Computed values

At the HISS level, Sn on In's site with added F near the interface of amorphous HfO2 on amorphous In2O3 (0.3 Å into the amorphous In2O3 from interface 1) (remark: one site in one model; a metastable level in HSE06; the glass itself may hold the carrier; includes a wider rearrangement of the stack; involves a charge at which the stack's own anions bond to each other; the same calculation in HSE06 missed its lab check) shows a thermodynamic transition level ε(+2/+1) relative to the valence band maximum of amorphous In2O3 of 1.98 eV.